Calculated properties

| formula | case | method | remark | change in specific resistance relative to the clean grain boundary [fΩ m²] | Sharvin-corrected specific resistance [fΩ m²] | mean electron reflectance [%] | areal Landauer conductance [×10¹⁵ S/m²] |
|---|---|---|---|---|---|---|---|
| N at the Σ3 (112)[1-10] twin (coherent, symmetric tilt) in bcc Mo | solute in interstitial positions, 1.37 per nm² of boundary area | r²SCAN + Landauer transport | this method missed its lab check on pure metals' clean boundaries; may not be converged | 0.074 | 0.728 | 46.6 | 0.6405 |